First-principles data

r2SCAN run on alpha-quartz SiO₂, nitrogen dopant on an oxygen site next to a zirconium dopant on a silicon site, charge +1, C1 symmetry (remark: the structure may be metastable in r2SCAN) finished: length of the defect's N-O bond = 1.467 Å, total spin moment m_spin = 0 μ_B
r²SCAN+rVV10 run on isolated Mo adatom on Ru(0001) covered with 0.25 ML of Cl (remark: the slab's magnetism may be an artefact; the added element's arrangement is assumed) finished: nearest-neighbour distance to Ru at the preferred adsorption site = 2.28 Å, adsorption height at the most stable site, measured from the clean surface's topmost atom = -0.11 Å, net Bader charge at the lowest-energy adsorption site = 1.04 e, size of the adatom's Hirshfeld spin moment at its lowest-energy binding site = 0.00 μ_B
r²SCAN+rVV10//rev-vdW-DF2 run on cyclo[CH(CH2CH3)CH2CH2CH2CH2] adsorbed on Mo(110) (remark: the same calculation in rev-vdW-DF2 missed its lab check on binding energies) finished: ΔG_ads (harmonic approximation, 200 °C, 10 Pa) = 0.30 eV, ΔG_ads (harmonic approximation, 300 °C, 10 Pa) = 0.56 eV, ΔG_ads (harmonic approximation, 400 °C, 10 Pa) = 0.81 eV
LDA on PBEsol geometries run on Al₃Sc in Pm-3m, randomly distributed C interstitials, 12.0 per 100 lattice sites finished: density of states at the Fermi level = 0.36 states/(eV atom)
HSE06 run on Y_S in free-standing monolayer 2H-WS₂ (remark: such sites, shapes and spins missed their lab check) finished: nearest-neighbor distance of the Y atom (to W) in the -1 charge state = 2.90 Å, atomic charge of Y by Bader partitioning, total charge -1 = 1.50 e
HSE06 ΔSCF on r²SCAN+rVV10 geometries run on amorphous InGaZnO₄ bearing 6.9 OH groups per square nanometer, C atom (bonded to 2 H, C and S) of intact adsorbed EtSH, coverage 0.86 per nm² (remark: its lab check passed, but had no case like this; one small patch, and a learned potential made the glass; the surface is metastable, as it has a lower form) finished: C 1s binding energy (referenced to the vacuum level of the adsorbate-free surface, calibrated to one measured line) = 290.88 eV
HSE06 ΔSCF on r²SCAN+rVV10 geometries run on amorphous Al2O3 with 7.2 F per nm², N atom (bonded to 2 C and Si, and to Al of the surface) of intact adsorbed SiH3(NiPr2), coverage 0.90 per nm² (remark: its lab check passed, but had no case like this; one small patch, and a learned potential made the glass; the surface is metastable, as it has a lower form; a bond of the surface opens) finished: N 1s binding energy (referenced to the vacuum level of the adsorbate-free surface, calibrated to one measured line) = 406.06 eV
r²SCAN+rVV10 with HSE06 band edges run on molybdenite (MoS₂) in P6₃/mmc, magnesium interstitial (remark: a further charge may be stable; a lower state may be missing) finished: highest stable charge state = 2 e, q_min (lowest stable charge state) = 0.00 e
DD-PBE0 on HSE06 geometries run on tetragonal GeO₂, copper dopant on a germanium site, charge -1, spin 1, about D2h symmetry, nucleus: O with 3 Ge at 1.89 Å, 4.35 Å from the atom with the most spin, mean of 2 alike finished: isotropic hyperfine interaction with the oxygen-17 nucleus = -3.88 MHz, ¹⁷O anisotropic HFCC A_aniso (A∥ = A_iso + 2A_aniso) = -1.25 MHz, eQV_zz/h at the ¹⁷O nucleus = 7.99 MHz, spin-up minus spin-down electron count in the atom's Voronoi cell = 0.012 electrons
HSE06 run on beta-SiC, oxygen dopant on a carbon site next to an oxygen dopant on a carbon site, in its lowest form at each charge (remark: the pair may not be bound; not checked against measurements) finished: relaxation volume of the defect with charge +4, electron chemical potential at the VBM = -0.7 Å³, defect relaxation volume in charge state +4 at E_F = E_CBM = -2.4 Å³, biaxial strain coefficient of the defect formation energy ((001) plane, tensile positive), lowest value over all orientations, charge state +4, Fermi energy at the valence-band edge = -3 meV/%, (dE_f/dε_∥)_max over orientations, (001) biaxial strain, tension positive, q = +4, E_F = E_VBM = 23 meV/%, minimum ∂E_form/∂ε over orientations, uniaxial tension along [110] with lateral relaxation, charge state +4, Fermi level at E_v = -26 meV/%, upper limit over orientations of the formation energy vs. tensile strain slope, uniaxial stress along [110], charge +4, Fermi energy at the valence band edge = 24 meV/%
HSE06-D3(BJ)//r²SCAN+rVV10 run on beta-Si₃N₄ (0001) surface, 6.0 NH₂/nm² + 6.0 NH/nm², reaction N-InMe2* + NH3 → N-InMe(NH2)* + CH4 (co-reactant's ligand exchange; following N-H* + InMe3 → N-InMe2* + CH4; the grafted In is bonded to one N and two NH2 of the surface), 1.50 nm² cell (remark: r2SCAN+rVV10 missed its lab check on barriers) finished: activation energy with respect to the adsorbed reactant = 1.39 eV, ΔE‡ measured from the infinitely separated reactants = 0.99 eV, E_a,rev (from adsorbed products) = 1.68 eV
ωB97M-V//ωB97X-D3(BJ) run on e + IrCl(PF₃) → Cl + Ir(PF₃)+ + 2e (dissociative ionization, gas phase) (remark: not checked against measurements) finished: thermodynamic threshold energy at 0 K = 11.64 eV
LAK on r²SCAN geometries run on a-In-Ga-O (cation ratio In:Ga = 1:1), O atom (bonded to 1 In and 2 Ga; 2.62 Å from the defect) at interstitial H (charge -1; as H on metal; nearest metals Ga at 1.7 Å, In at 2.0 Å, Ga at 3.3 Å, In at 3.3 Å and In at 3.4 Å) (remark: such values missed their lab check; a learned potential made the glass; usually not the lowest form at this charge) finished: ¹⁷O C_Q = 6.10 MHz
DD-PBE0 on r²SCAN geometries run on Mo_i in a-SiCN:H ([H] = 39 at.%), charge 0, mean over cells (remark: not checked against measurements; the glass is a bond-switching model; an electronic state is unsure; a saddle is unconfirmed; a lower path may be missing; charge or spin leaves the guest in some cells) finished: barrier to diffuse 10 Å from its lowest-energy site = 4.99 eV
ωB97M-V/SMD//B3LYP-D4 run on intermediate in the aqueous cleavage of the Si-O bond of Si(CH3)(OCH3)(CH2OC(O)(C(CH3)(=CH2)))-OCH3 by OH⁻, 3 further explicit waters, etchant at 1 mol/L, associative path; at this point: adduct finished: Wiberg index of the scissile Si–O bond to the leaving group = 0.45, charge of the central Si in Knizia's intrinsic atomic orbital scheme = 1.62 e, IAO partial charge of the leaving oxygen atom = -0.74 e
rev-vdW-DF2 run on the reaction CH3CH2CH2CH2* → CH3CH2CH2CH* + H* on W(110) (remark: this method missed its lab check) finished: E_a from the adsorbed reactant = 0.44 eV